{"formula": "NpCuSr2S5", "sg": "Cmc21, No. 36", "xc": "r2SCAN", "net magnetic moment μ [Bohr magnetons per atom]": 0.0}
{"formula": "NbVFe2Sb2", "sg": "Pm", "xc": "HSE06", "theoretical energy band gap [eV]": 0.2}
{"formula": "Ir2ScSi4", "sg": "Pnma, No. 62", "xc": "r2SCAN", "principal EFG component Vzz at the Sc site [×10²¹ V/m²]": 2.56, "EFG asymmetry parameter η at the Sc site": 0.13, "magnitude of the Sc quadrupole coupling constant [MHz]": 13.6, "highest ν_NQR(Sc) [MHz]": 2.91}
{"formula": "RuSnSr4O8", "sg": "P4/mmm, No. 123", "xc": "r2SCAN", "ε2^inter(3 eV)": 1.4, "ε2^inter(5 eV)": 1.4}
{"formula": "TbSF", "sg": "P4/nmm, No. 129", "xc": "r2SCAN", "remark": "4f levels left out", "band-gap shift per unit pressure [meV/GPa]": -24.2, "theoretical derivative of the band gap with respect to ln V [eV]": 2.84, "theoretical V(∂Eg^dir/∂V) [eV]": 2.84, "hydrostatic bulk modulus [GPa]": 117}
{"formula": "CuHf2As3", "sg": "P-4m2, No. 115", "xc": "r2SCAN", "formation energy [eV/atom]": -0.7}
{"formula": "AuSc6P2Se3", "sg": "C2/m, No. 12", "xc": "r2SCAN", "average QTAIM atomic volume of Sc [Å³]": 11.1, "average QTAIM atomic volume of Au [Å³]": 31.5, "average QTAIM atomic volume of P [Å³]": 27.8, "average QTAIM atomic volume of Se [Å³]": 29.3}
{"formula": "PtPd5Hf2", "sg": "Pbam, No. 55", "xc": "r2SCAN", "ħω_p [eV]": 2.51, "Fermi-surface rms average of vF [×10⁵ m/s]": 5.94, "interconnect figure of merit ρλ [×10⁻¹⁶ Ω m²]": 55.5, "lowest plasma frequency ωp [eV]": 2.46, "max. plasma freq. [eV]": 2.54, "ρ × λ (best axis) [×10⁻¹⁶ Ω m²]": 53.2}
{"formula": "Sc2MgFeC", "sg": "P4/mmm", "xc": "r2SCAN", "max. atomic-sphere spin moment ms [Bohr magnetons]": 1.85}
{"formula": "NbVSi2As2", "sg": "P4mm", "xc": "r2SCAN", "DOS at EF [per eV per atom]": 0.19}
{"formula": "Pu3CdTl4O12", "sg": "Im-3m, No. 229", "xc": "r2SCAN+U", "formation energy relative to the convex hull [meV per atom]": 182, "density [g/cc]": 9.76}
{"formula": "Sc8As3PS4", "sg": "R-3m", "xc": "r2SCAN", "formation energy [eV/atom]": -1.9}
{"formula": "Zn2AgMg", "sg": "I-4m2, No. 119", "xc": "r2SCAN", "principal EFG component Vzz at the Mg site [×10²¹ V/m²]": 0.42, "EFG asymmetry parameter η at the Mg site": 0.00, "magnitude of the Mg quadrupole coupling constant [MHz]": 2.04, "highest ν_NQR(Mg) [MHz]": 0.613, "principal EFG component Vzz at the Ag site [×10²¹ V/m²]": 0.64, "EFG asymmetry parameter η at the Ag site": 0.00}
{"formula": "C5H12CdCl3N", "sg": "Cc", "xc": "r2SCAN+rVV10 shifted to the HSE06 gap", "RI at 589 nm (along b)": 1.71, "refractive index n at 31° from [100] (λ = 589 nm)": 1.72, "refractive index (589 nm, 27° from c)": 1.73}
{"formula": "VEu3O6", "sg": "Cmc21, No. 36", "xc": "r2SCAN", "ħω_p [eV]": 0.43, "Fermi-surface rms average of vF [×10⁵ m/s]": 0.33, "interconnect figure of merit ρλ [×10⁻¹⁶ Ω m²]": 96.8, "lowest plasma frequency ωp [eV]": 0.22, "max. plasma freq. [eV]": 0.64, "ρ × λ (best axis) [×10⁻¹⁶ Ω m²]": 47.1}
{"formula": "InYTe2", "sg": "Amm2, No. 38", "xc": "r2SCAN+rVV10", "effective mass of holes in the b direction [m_e]": 0.096, "hole eff. mass (a direction) [m_e]": 0.096, "c-axis hole effective mass [m_e]": 3.5}
{"formula": "ZrGe2F8", "sg": "C2/m", "xc": "r2SCAN+rVV10", "formation energy relative to the convex hull [meV per atom]": 78, "cohesive energy of the solid [eV/atom]": 4.92, "density [g/cc]": 3.90}
{"formula": "C24H18Cl2N4O2", "sg": "P-1, No. 2", "xc": "r2SCAN+rVV10", "theoretical direct gap Eg^dir [eV]": 1.48}
{"formula": "AlZn2Au4La", "sg": "R-3m, No. 166", "xc": "r2SCAN", "position of the reflectivity dip [nm]": 470, "reflectivity at the bottom of the spectral dip [%]": 62}
{"formula": "CrErO4", "sg": "I4122, No. 98", "xc": "r2SCAN+U", "average QTAIM atomic volume of Er [Å³]": 12.1, "average QTAIM atomic volume of Cr [Å³]": 7.6, "average QTAIM atomic volume of O [Å³]": 14.3}
{"formula": "SrTe3", "sg": "P-421m, No. 113", "xc": "r2SCAN+rVV10", "ab-plane effective electron mass [m_e]": 0.39, "electron effective mass along c [m_e]": 0.64}
{"formula": "InTi2P3O12", "sg": "R-3c, No. 167", "xc": "r2SCAN+U", "In 5s orbital occupancy per atom": 1.9, "barycentre of the filled part of the In 5s band referenced to the valence band edge Ev [eV]": -0.91, "In 5p orbital occupancy per atom": 0.4, "barycentre of the filled part of the In 5p band referenced to the valence band edge Ev [eV]": -4.10, "Ti 3d orbital occupancy per atom": 1.9, "barycentre of the filled part of the Ti 3d band referenced to the valence band edge Ev [eV]": -5.00}
{"formula": "Ni7SnSb2", "sg": "I4/mmm", "xc": "r2SCAN", "shortest Ni–Sb distance [Å]": 2.53, "nearest-neighbour Ni–Ni distance [Å]": 2.59, "shortest Ni–Sn distance [Å]": 2.59}
{"formula": "Hg3PO4Cl", "sg": "P213, No. 198", "xc": "r2SCAN", "Hg 5d orbital occupancy per atom": 9.9, "barycentre of the filled part of the Hg 5d band referenced to the valence band edge Ev [eV]": -5.27, "P 3p orbital occupancy per atom": 1.0, "barycentre of the filled part of the P 3p band referenced to the valence band edge Ev [eV]": -4.99, "O 2p orbital occupancy per atom": 5.1, "barycentre of the filled part of the O 2p band referenced to the valence band edge Ev [eV]": -2.95}